Computed values

BaSiGe (P2/c), superlattice with 2/2 periodicity
functional: LDA
remark: doubtful: it includes the strain energy of another functional's geometry
formation energy: -0.49 eV/atom